Simulation summary

compound & space group & case & theory & result \\
\hline
Sr$_5$Rh$_6$O$_{18}$ & Im$\bar{3}$ & - & r²SCAN & shear modulus 50 GPa; Young's modulus of elasticity 130 GPa \\
K$_2$Zn$_3$SiAs$_4$ & C222 & - & HSE & computed VBM–CBM gap 0.97 eV \\
Sc$_6$WO$_{12}$ & R$\bar{3}$ & - & r²SCAN & mass density 4.98 g/cm3; formation energy ΔE$_{cp}$ relative to the most competing phases -10 meV per atom; crystal binding energy relative to isolated atoms 7.03 eV per atom \\
HfCuSiAs & P4/nmm & (112) surface & GGA-PBEsol & work function 4.49 eV \\